{"formula": "a-Si3N4 with an areal density of 4.3 per nm² for NH2 and 4.3 per nm² for NH", "case": "reaction N-H* + Ru(EtCp)2 → N-Ru(EtCp)* + EtCpH (Ru(EtCp)2 = bis(ethylcyclopentadienyl)ruthenium), 1.16 nm² cell, gas at 10 Pa", "xc": "transition-state theory on optB88-vdW//r2SCAN+rVV10", "remark": "not checked against measurements; its edge-sharing tetrahedra may be unusually reactive; one patch of a glass that a learned potential made; the slab has a lower form", "base-10 logarithm of the product desorption rate constant in s⁻¹ at 250 °C": 12.5}
{"formula": "methyl-terminated amorphous SiO2 with residual OH (2.8 Si-CH3 and 1.4 OH per nm²), a model of SiOCH", "case": "reaction C2H3O2* + H2 → AcOH + H* at a full inhibitor layer of acetic acid (bound by AcOH + OH* → C2H3O2* + H2O; 0.7 per nm²), 1.45 nm² cell, gas at 10 Pa", "xc": "transition-state theory on r2SCAN+rVV10", "remark": "this method missed its lab check on layers' densities and losses; one patch of a glass that a learned potential made; the slab may have a lower form", "base-10 logarithm of the product desorption rate constant in s⁻¹ at 250 °C": 12.7, "log10 of the reactive sticking coefficient at 250 °C": -17.4}
{"formula": "amorphous Ta2O5 with 4.7 OH/nm²", "case": "reaction C3H9OSi* + H* → C3H10OSi at a full inhibitor layer of (dimethylamino)trimethylsilane (bound by SiMe3(NMe2) + H* → SiC3H9* + C2H7N; 3.9 per nm²), 1.27 nm² cell", "xc": "transition-state theory on r2SCAN+rVV10", "remark": "this method missed its lab check on layers' densities and losses; one patch of a glass that a learned potential made; the slab has a lower form", "base-10 logarithm of the product desorption rate constant in s⁻¹ at 250 °C": 11.2}
{"formula": "bare Ru(0001) surface", "case": "reaction [C5H6O2]H* + Ta(NMe2)5 → [C5H6O2]Ta(NMe2)4* + HNMe2 (Ta(NMe2)5 = pentakis(dimethylamido)tantalum) at a full inhibitor layer of acetylacetone (enol) (bound by Hacac → C5H7O2* + ½ H2; 2.5 per nm²), less one molecule per cell,, 1.57 nm² cell, gas at 10 Pa", "xc": "transition-state theory on r2SCAN+rVV10", "remark": "not checked against measurements; with estimated vibrations", "base-10 logarithm of the product desorption rate constant in s⁻¹ at 250 °C": 8.2, "log10 of the reactive sticking coefficient at 250 °C": -4.0}
{"formula": "Si(100)-(2×1), with one H on each dimer atom", "case": "reaction Si-H* + Hacac → Si-acac* + H2 (Hacac = acetylacetone (enol)), 1.18 nm² cell, gas at 10 Pa", "xc": "transition-state theory on rev-vdW-DF2//r2SCAN+rVV10", "remark": "not checked against measurements", "base-10 logarithm of the product desorption rate constant in s⁻¹ at 250 °C": 12.5}
{"formula": "bare W(110) surface", "case": "reaction C5H7O2* + H2O → Hacac + OH* at a full inhibitor layer of acetylacetone (enol) (bound by Hacac → C5H7O2* + ½ H2; 2.7 per nm²), 1.48 nm² cell, gas at 10 Pa", "xc": "transition-state theory on r2SCAN+rVV10", "remark": "this method missed its lab check on layers' densities and losses", "base-10 logarithm of the product desorption rate constant in s⁻¹ at 250 °C": -1.8, "log10 of the reactive sticking coefficient at 250 °C": -19.8}
{"formula": "amorphous Al2O3 with 7.2 OH per nm²", "case": "reaction C2H2N3* + H2 → triazole + H* at a full inhibitor layer of 1,2,4-triazole (bound by triazole + OH* → C2H2N3* + H2O; 2.7 per nm²), 1.11 nm² cell, gas at 10 Pa", "xc": "transition-state theory on r2SCAN+rVV10", "remark": "this method missed its lab check on layers' densities and losses; one patch of a glass that a learned potential made; the slab has a lower form", "base-10 logarithm of the product desorption rate constant in s⁻¹ at 250 °C": 9.5, "log10 of the reactive sticking coefficient at 250 °C": -28.2}
{"formula": "amorphous HfO2 with 6.7 OH/nm²", "case": "reaction Ru(tmm)(CO)3 → Ru(tmm)(CO)2* + CO (Ru(tmm)(CO)3 = tricarbonyl(trimethylenemethane)ruthenium) at a full inhibitor layer of bis(dimethylamino)dimethylsilane (bound by SiMe2(NMe2)2 + H* → SiC4H12N* + C2H7N; 1.7 per nm²), 1.19 nm² cell, gas at 10 Pa", "xc": "transition-state theory on r2SCAN+rVV10", "remark": "not checked against measurements; one patch of a glass that a learned potential made; with estimated vibrations", "base-10 logarithm of the product desorption rate constant in s⁻¹ at 250 °C": 12.6, "log10 of the reactive sticking coefficient at 250 °C": -19.5}
{"formula": "amorphous TiO2 with 4.1 OH/nm²", "case": "reaction O-H* + MoO2Cl2 → O-MoO2Cl* + HCl at a full inhibitor layer of bis(dimethylamino)dimethylsilane (bound by SiMe2(NMe2)2 + H* → SiC4H12N* + C2H7N; 2.0 per nm²), less one molecule per cell,, 1.46 nm² cell, gas at 10 Pa", "xc": "transition-state theory on r2SCAN+rVV10", "remark": "not checked against measurements; one patch of a glass that a learned potential made; with estimated vibrations", "base-10 logarithm of the product desorption rate constant in s⁻¹ at 400 °C": 12.7, "log10 of the reactive sticking coefficient at 400 °C": -2.8}